{"compound": "bare molybdenum(110)", "system": "Mo(C6H6)2 adsorbed on a full inhibitor layer of aniline (bound by aniline → C6H6N* + ½ H2; 2.6 per nm²), less one molecule per cell,, 1.54 nm² cell", "method": "r²SCAN+rVV10", "shortest C–Mo distance between the molecule and the surface (C in the molecule, Mo in the surface) [Å]": 2.28, "z(Mo, precursor) − z(top heavy atom, undisturbed layer) [Å]": 1.8, "net molecular charge in the adsorbed state (Bader partitioning) [e]": -0.85}